First-principles data

| formula | symmetry | theory | D(E) averaged from about 0.4 eV below to about 0.4 eV above EF [states/eV per atom] |
|---|---|---|---|
| alpha-Nb2C | Pnma | HISS | 0.192 |